When the tetragonal MgAl₂Te₄(001) surface [I4̄2m] is calculated with r2SCAN+rVV10, the VBM depth below vacuum is 5.12 eV. When the rhombohedral CaY₂ReIrH₁₂(112̄0) surface [R3m] is calculated with r2SCAN meta-GGA, the VBM depth below vacuum is 3.99 eV. We ran r2SCAN+D4 on the hexagonal Li₂Te(112̄2) surface [P6₃/mmc] and found that its VBM depth below vacuum is 5.10 eV. We ran r2SCAN+rVV10 on the (110) surface of chalcopyrite ZnGeSb2 [I-42d] and found that its VBM depth below vacuum is 4.74 eV.